Zr6TiN7 (space group R-3m, rhombohedral), +1% biaxial strain in the (0001) plane by DFT-LDA → volume 11.4 Å³/atom
W3Mo4 (space group R-3m, rhombohedral) by PET-OMat-S (machine-learned potential) → formation energy 0.39 eV/atom
MgPdF4 (space group Cmmm), +1% biaxial strain in the (010) plane by GGA-PBE → longest distance from F to its first shell of neighbours 2.211 Å, strain normal to the (010) plane -1.034 %
Sr2NbZrO6 (space group I4/m, tetragonal) by GGA-PBEsol → density of states within about 0.2 eV of the Fermi level 0.230 states/eV per atom
elpasolite Cs2LiLaCl6 (space group Fm-3m, cubic) by GGA-PBEsol → computed smallest direct gap 4.514 eV
MoFeIr2B2 (space group Pmn2_1, orthorhombic) by LAK → magnetic moment 0.36 μB/atom
WReSe4 (space group P-6m2, hexagonal) by PBE+D3(BJ) → formation energy -0.31 eV/atom
Mo6PtAl (space group Pm-3, cubic), +2% uniaxial strain along [001], other dimensions held by GGA-PBEsol → energy relative to the unstrained cell 8.833 meV/atom, uniaxial stress, positive in tension 9.454 GPa
In4GaAl2P7 (space group R3m) by PET-OMAD-S (machine-learned potential) → volume 23.2 Å³/atom
In2GaP3 (space group Cm, monoclinic), -0.5% biaxial strain in the (001) plane by DFT-LDA → electron effective mass 0.07 m_e
A-type Pr2O3, -4.5% uniaxial strain along [1-100] by SevenNet-l3i5 (machine-learned potential) → energy relative to the unstrained cell 8.978 meV/atom, uniaxial stress, positive in tension -4.290 GPa
NaFeTaO4 (space group P4322) by PBE+U → magnetic moment 0.00 μB/atom
Ga3PO7 (space group R3m), +3% biaxial strain in the (0001) plane, other dimensions held by GGA-PBE → computed band gap 2.45 eV
V6SnSb (space group Pm-3, cubic), +1% biaxial strain in the (110) plane by GGA-PBE → density 7.417 g/cm³, mean distance to the nearest neighbour 2.517 Å, shortest distance from V to its first shell of neighbours 2.408 Å, longest distance from V to its first shell of neighbours 3.072 Å, strain normal to the (110) plane -1.052 %
MgGePBi (space group R3m), -0.8% uniaxial strain along [1-100] by PBE+SOC (remark: doubtful) → density of states within about 0.2 eV of the Fermi level 0.372 states/eV per atom
Cd3Ga2SnO8 (space group Cm), +2% biaxial strain in the (100) plane by PBE+D3(BJ) → computed smallest direct gap 0.388 eV
As2Te2ClI (space group P3m1) by PET-OMAD-S+D3(BJ) (machine-learned potential) → lowest optical phonon at the zone centre (negative if imaginary) 29.22 cm⁻¹
InBiS2 (space group P3m1, trigonal), at 1.5 GPa by HSE06@PBE → computed band gap 1.14 eV
InGa3Tl2P6 (space group P-4m2, tetragonal) by GGA-PBE → hole mass (harmonic mean over directions) 0.083 m_e
Cs2TiF6 (space group P-3m1, trigonal), +1.5% biaxial strain in the (0001) plane by GGA-PBEsol → energy relative to the unstrained cell 1.250 meV/atom, mean in-plane stress, positive in tension 0.737 GPa
InMnO3 (space group P6_3/mmc, hexagonal), -1.6% biaxial strain in the (0001) plane by DFT-LDA (remark: not the ground state) → magnetic moment 0.75 μB/atom
ZrSi5N8 (space group Pm, monoclinic) by PET-OMat-S (machine-learned potential) → volume 11.7 Å³/atom
rock-salt ScN, +1% biaxial strain in the (001) plane by GGA-PBE → lowest optical phonon at the zone centre (negative if imaginary) 249.3 cm⁻¹
CuGaO2 (space group I4mm, tetragonal) by r2SCAN+D3(BJ) → lattice constant a 3.813 Å, lattice constant c 6.953 Å, density 5.430 g/cm³, mean distance to the nearest neighbour 1.971 Å, shortest distance from Cu to its first shell of neighbours 1.963 Å, longest distance from Cu to its first shell of neighbours 1.963 Å [observed: CuGaO2 (R-3m): density 6.034 g/cm³ (X-ray)]
TiTaC2 (space group R-3m, rhombohedral), -1% uniaxial strain along [0001] by GGA-PBEsol → mean transverse strain 0.240 %
Fe2AsCl, sheet by GGA-PBE (remark: doubtful) → work function 5.22 eV
Mg14ZnAl (space group Amm2) by GGA-PBE → volume 21.8 Å³/atom
HfZrTi2Si4 (space group Pm, monoclinic) by GGA-PBEsol → lattice constant a 5.121 Å, lattice constant b 3.699 Å, lattice constant c 6.710 Å, density 6.240 g/cm³, mean distance to the nearest neighbour 2.524 Å, β of the conventional cell 90.08 °
Ga3AlP3As (space group Amm2, orthorhombic), +2.4% uniaxial strain along [100], other dimensions held by GFN1-xTB (tight binding) → energy relative to the unstrained cell 4.612 meV/atom, uniaxial stress, positive in tension 2.697 GPa
PbWSe4 (space group P2/m, monoclinic) by SCAN (remark: doubtful: it includes the strain energy of another functional's geometry) → formation energy -0.18 eV/atom
ordered InSe0.5S0.5 (space group R3m, rhombohedral) by PBE+D3(BJ) → lattice constant a 3.960 Å, lattice constant c 24.53 Å, density 5.094 g/cm³, mean distance to the nearest neighbour 2.598 Å, shortest distance from In to its first shell of neighbours 2.555 Å, longest distance from In to its first shell of neighbours 2.794 Å
Co5Cu (space group P-6m2, hexagonal) by SevenNet-0 (machine-learned potential) → lowest optical phonon at the zone centre (negative if imaginary) 41.58 cm⁻¹